{"formula": "product complex for the gas-phase ligand-exchange reaction Mo(CH3)3Cl2 + Al(CH3)3 → Mo(CH3)4Cl + Al(CH3)2Cl", "case": "total electron spin 1/2", "xc": "PW6B95-D3(BJ)//ωB97X-D3(BJ)", "remark": "not checked against measurements", "enthalpy relative to the separated reactants at 298 K [kJ mol⁻¹]": -97.8}
{"formula": "gas-phase formation of GeClI3 and HCl from GeCl2I2 and HI by protonolysis", "xc": "ωB97X-D3(BJ)", "length of the new germanium–iodine bond in the first reaction product [Å]": 2.46, "Mayer bond order of the first product's new germanium–iodine bond": 1.09, "partial atomic charge (Hirshfeld) on Ge in product 1 [e]": 0.26, "H-Cl bond length in the second product (bond formed by the reaction) [Å]": 1.28, "MBO of the newly formed H–Cl bond in product 2": 0.99}